Calculated properties

At the r²SCAN with HSE06 band edges level, Pt3Hf/a-ZrO2 (remark: a learned potential made the glass; doubtful) shows a p-type SBH of 3.27 eV.
According to r²SCAN+rVV10, P63/mmc Cd(0001) on Fm-3m Cu(111), fit 3 has an ideal work of separation of 2.02 J/m2, a shortest nearest-neighbor distance across the interface of 2.55 Å and a contact potential difference Φ(Cd) − Φ(Cu) of -0.931 eV.
According to HSE06+SOC, the AlxGa1−xN (x = 0.125)/InxGa1−xN (x = 0.0625) heterojunction, strained to GaN (0001) (remark: this method failed a lab check: barrier for holes) has a valence band offset E_v(Al0.125Ga0.875N) − E_v(In0.0625Ga0.9375N) of -0.188 eV.
At the r²SCAN+rVV10 level, F-43m SiGe(110) on Fm-3m AgCl(110), fit 2 shows an ideal work of separation of 1.20 J/m2, a shortest nearest-neighbor distance across the interface of 2.14 Å and an interface dipole potential of -0.780 eV.
According to r2SCAN, Y5Si3 on Ge(111) has a γ_int of -0.441 J/m2.
At the r²SCAN+rVV10 with HSE06 band edges level, the hexagonal CdSe(10-10)/BaTe(100) interface shows a valence band offset E_v(CdSe) − E_v(BaTe) of -0.516 eV and a conduction band offset E_c(CdSe) − E_c(BaTe) of -1.10 eV.
According to r²SCAN+rVV10, HoRh(111) on a ScSi(010) substrate has an ideal work of separation of 3.05 J/m2, a shortest nearest-neighbor distance across the interface of 2.31 Å and a contact potential difference Φ(HoRh) − Φ(ScSi) of 1.32 eV.
According to r²SCAN+rVV10, HgIn(01-12) on an Ir3Ge7(110) substrate has an ideal work of separation of 1.68 J/m2, a shortest nearest-neighbor distance across the interface of 2.76 Å and a contact potential difference Φ(HgIn) − Φ(Ir3Ge7) of -0.735 eV.
According to r2SCAN, FeCo6Ga3 in P21/m has a bulk modulus of 191 GPa.
At the r²SCAN+rVV10 with HSE06 band edges level, the BiOCl/GaS vdW heterojunction shows a conduction band offset E_c(BiOCl) − E_c(GaS) of -1.16 eV.
According to r²SCAN+rVV10, W2C(010) on an AlF3(01-12) substrate has a shortest nearest-neighbor distance across the interface of 2.19 Å and an interface dipole potential of -1.44 eV.
At the r²SCAN+rVV10 level, tetragonal ZrO2(001) on a Ca2Ta2O7(100) substrate shows a shortest nearest-neighbor distance across the interface of 2.00 Å and an interface dipole potential of -0.973 eV.
At the r²SCAN+rVV10 with HSE06 band edges level, R3m MoS2(0001) on R-3m SrNiF6(11-20) shows a valence band offset E_v(MoS2) − E_v(SrNiF6) of 3.09 eV and a conduction band offset E_c(MoS2) − E_c(SrNiF6) of 0.668 eV.
At the r²SCAN+rVV10 level, In(001) on a Ta(100) substrate shows an ideal work of separation of 2.93 J/m2, a shortest nearest-neighbor distance across the interface of 2.99 Å and a contact potential difference Φ(In) − Φ(Ta) of -0.0672 eV.
According to r²SCAN+rVV10, Rh(110) on a Ba2TiO4(10-1) substrate has a shortest nearest-neighbor distance across the interface of 2.01 Å and an interface dipole potential of 1.84 eV.
According to HSE06+SOC, the AlP/InxAl1−xAs (x = 0.0625) heterojunction, strained to GaAs (001) has a conduction band offset E_c(In0.0625Al0.9375As) − E_c(AlP) of 0.457 eV, a valence band offset E_v(AlP) − E_v(In0.0625Al0.9375As) of -0.420 eV, a calculated energy gap of AlP of 1.89 eV and a calculated energy gap of In0.0625Al0.9375As of 1.92 eV.